Within BEEF-vdW on rev-vdW-DF2 geometries, an ordered monolayer of the phosphonic acid C18H39O3P (R-PO(OH)2 → RPO3H* + ½ H2, R = octadecyl) on bare Pt(111) substrate (grafting density 5 molecules/nm², 1 per simulation cell) (remark: this kind of calculation missed its lab check; such changes were mostly too negative; includes a rearrangement of the surface) is found to have a change in work function on coating of -2.15 eV. Within rev-vdW-DF2, an ordered monolayer of the phosphonic acid C8H19O3P (R-PO(OH)2 → RPO3H* + ½ H2, R = octyl) on bare Rh(111) (4.6 molecules per nm², 2 per cell) (remark: this kind of calculation missed its lab check; such changes were mostly too negative) is found to have a change in work function on coating of -1.58 eV. Within BEEF-vdW on rev-vdW-DF2 geometries, an ordered monolayer of the thiol C6H5F9S (R-SH → RS* + H*, R = 1H,1H,2H,2H-perfluorohexyl, H* on a surface anion) on clean rutile TiO₂ (110) surface (grafting density 2.09 molecules/nm², 2 per simulation cell) (remark: this kind of calculation missed its lab check; sensitive to the slab's thickness; such changes were mostly too negative) is found to have a change in work function on coating (the step in the vacuum level, with no band bending) of 0.18 eV.